First-principles data

[transition-state theory on r2SCAN+rVV10] amorphous SiO2 surface bearing 4.1 OH groups per nm², reaction O-H* + SiH3Cl → O-SiH2Cl* + H2, 10 Pa gas pressure, 1.45 nm² cell (remark: this method missed its lab check on sticking probabilities; one patch of a glass that a learned potential made; the slab has a lower form; with estimated vibrations): log10 of the net rate per site in s⁻¹, ignoring competing reactions (150 °C) = -7.4, log10 of the net rate per site in s⁻¹, ignoring competing reactions (250 °C) = -5.9, log10 of the net rate per site in s⁻¹, ignoring competing reactions (350 °C) = -4.8, log10 of the net rate per site in s⁻¹, ignoring competing reactions (450 °C) = -4.0